Computed values

lead iodide (PbI2) (space group P-3m1, No. 164) by an optimally tuned hybrid with spin-orbit coupling => theoretical E_gap 2.4 eV; vs measured: band gap 2.32 eV (298 K, direct)
RhPdAs (space group Pnma), (101) surface by r²SCAN+rVV10 => surface formation energy 1.6 J m⁻²
sodium hexafluorotantalate (NaTaF6) (space group R-3, No. 148) by r2SCAN meta-GGA => density 3.90 g cm⁻³, formation energy with respect to competing phases -68 meV atom⁻¹, cohesive energy Ec 5.26 eV per atom
Rh-Pd-In compound RhPdIn2 (space group Fm-3m, No. 225), (110) surface by RPBE => ΔE_C (RPBE) 3.60 eV, CH3 adsorption energy (RPBE) 1.17 eV, RPBE adsorption energy of C relative to that of CH3 2.43 eV
lanthanum copper carbide (LaCuC) (space group C2/m, No. 12), (11-2) surface by r2SCAN meta-GGA => surface formation energy 0.8 J m⁻²
cubic double perovskite lead magnesium tungstate by r2SCAN meta-GGA => E_form -2.1 eV per atom
lithium beryllium sulfide (Li2Be3S4) (space group P-4m2, No. 115) by evGW0 from PBE => evGW0 direct band gap 4.70 eV
magnesium titanium tungsten nitride (MgTiW3N6) (space group P1, No. 1) by r2SCAN meta-GGA => magnetization M 0.0 μB/atom
Li-Ac-Sn compound Li2AcSn (space group Fm-3m, No. 225) by r2SCAN meta-GGA => E_form -0.5 eV per atom
Nb2(TeO6)(SeO3)2 (space group P-1), no spin by HSE06+D3 => theoretical minimum direct energy gap 4.33 eV, density 4.69 g cm⁻³
In2BrCl (space group Fm-3m, No. 225) by r²SCAN+rVV10 => density 5.02 g cm⁻³, formation energy with respect to competing phases 59 meV atom⁻¹, cohesive energy Ec 2.84 eV per atom
LiAlGeO4 (space group Imma) by r2SCAN meta-GGA => theoretical E_gap 4.8 eV
LaCuSi (space group P63/mmc) by DFT (PBEsol) => magnetization M 0.0 μB/atom
Si(O)–Si dimer bearing H2N on the left and OH on the right (+0.5% applied strain) by VASP (PBE, half hole) => O(1s) core-electron binding energy shift -0.11 eV, Si 2p core-level shift of the left atom 0.84 eV, right-atom Si 2p BE shift 0.74 eV
calcium lanthanum hydride (CaLa3H11) (space group R3m, No. 160) by TASK => theoretical Eg,dir^TASK − Eg,fund^TASK 1.02 eV
scheelite-type lead tungstate (space group I4_1/a, No. 88) by r2SCAN meta-GGA => effective mass of electrons 1.11 m₀
YNbSi (space group P4/nmm), compare: mixture by DFT (PBEsol) => V0 (PBEsol) 20.19 A^3/atom, PBEsol formation energy -0.687 eV per atom, maximum local magnetic moment (PBEsol) 0.17 μ_B
NbN on nitride planes Al·Al·Al·Al·Ga·Al on GaN at +0% strain, In in channel plane 2 by our DFT code (LDA) (remark: planes in order from the GaN) => two-dimensional carrier density n2D 5.44 10¹²/cm², min. buckling of a nitride atomic layer 0.54 Å, depth of the 2DEG in the channel 3.57 Å, sub-band separation 0.804 eV
Sm-Cu-Al compound Sm6Cu16Al7 (space group Fm-3m, No. 225), H_i by r2SCAN meta-GGA (remark: 4f moments left out) => binding energy of an extra hydrogen atom to the host lattice 1.27 eV, relaxation volume Ω_rel of an interstitial hydrogen atom -2.2 Å³, change in total magnetization of the cell upon insertion of one H atom 0.00 μ_B
lanthanum gallium aluminum oxide (La2GaAlO6) (space group R-3, No. 148), (11-20) surface, against: InP by HSE06, with the vacuum from r²SCAN => HSE06 ionisation potential (IP) 7.46 eV, electron affinity (EA) from the HSE06 hybrid functional 1.71 eV
calcium rhodium phosphide (CaRh2P2) (space group I4/mmm, No. 139) by r2SCAN meta-GGA => density 6.57 g cm⁻³, formation energy with respect to competing phases 32 meV atom⁻¹, cohesive energy Ec 5.01 eV per atom, DOS(EF) 0.63 per eV per atom
phosphorus-doped ZnTe with a dopant concentration of 10^17.05 cm⁻³, annealed at 400 °C after growth at 900 °C, an anion share of 0.4 and a hydrogen partial pressure of 10^0 bar by HSE (33% exchange) defect energies with mass action (remark: in holes, at the solubility limit) => log10 of the maximum achievable doping in cm⁻³ 19.21
GaAs, doped with 10^18.2 cm⁻³ Zn, grown at 640 °C with anion share 0.4 and 10^−1 bar of hydrogen, annealed at 475 °C by our DFT code (r²SCAN) (remark: an upper limit) => common logarithm of the compensating charge per cubic centimetre 12
GaSe–InSe alloy (30% InSe) doped with Cd to 10^16.5 cm⁻³ and grown at 460 °C at anion share 1 by VASP (PBEsol) => log₁₀(p/cm⁻³) 16.48, acceptor depth 0.0520 eV, common logarithm of the compensating charge per cubic centimetre 14.49, dopant supersaturation 0.0114 eV
lithium hafnium osmium silicide (LiHf2Os3Si3) (space group Amm2, No. 38) by r2SCAN meta-GGA => density 12.68 g cm⁻³, cohesive energy Ec 6.52 eV per atom, DOS(EF) 0.186 per eV per atom
lithium magnesium palladium antimonide (LiMgPdSb) (space group F-43m, No. 216) by r²SCAN+rVV10 => E_form -0.5 eV per atom
potassium copper phosphide (K2CuP) (space group Cmcm, No. 63) by HSE06 hybrid DFT => theoretical E_gap 1.9 eV
Te3I (space group R-3m, No. 166) by rev-vdW-DF2 => density 6.16 g cm⁻³, formation energy with respect to competing phases 87 meV atom⁻¹, DOS(EF) 0.72 per eV per atom
Pt/Ru(0001) (ε = −1.5%, T = 50 °C, p = 100 Pa) by RPBE (remark: counted from water less hydrogen) => ΔE_O 2.37 eV
(102)-oriented ThNH surface (space group P4_2/mmc, No. 131) by r²SCAN+rVV10 => VBM depth below vacuum 4.4 eV
Ag5Ga5Te6S4 (space group C222, No. 21) by r²SCAN+rVV10 => density 5.63 g cm⁻³, cohesive energy Ec 3.31 eV per atom
Hg1201 (Ba2CuHgO4) (space group P4/mmm, No. 123) by r2SCAN meta-GGA => atomic volume 18 A^3/atom